r2SCAN meta-GGA gives SrAg$_2$CuF$_8$ [I$\bar{4}$] a density of 5.454 g/cm³, a mean distance to the nearest neighbour of 2.023 Å, a lattice constant a of 5.799 Å, a lattice constant c of 9.396 Å and a mean distance from the Sr site to its 8 nearest neighbours of 2.535 Å. r2SCAN meta-GGA gives InB$_3$P$_3$As [Cm] a density of 4.243 g/cm³, a mean distance to the nearest neighbour of 2.070 Å, a lattice constant a of 12.99 Å, a lattice constant b of 3.442 Å, a lattice constant c of 6.138 Å and a β of the conventional cell of 116.0 °.